First-principles data

BaSrRhIn (R3m) was studied in r²SCAN+rVV10, where its formation energy per atom equals -0.36 eV/atom.

Within r2SCAN, GdBe₂B₄O₈(BO₃) (#33) is found to have a formation energy per atom of -2.87 eV/atom.